First-principles data

Within HSE06, ScCoKCl6 in No. 5 is found to have a calculated lowest direct bandgap of 4.58 eV.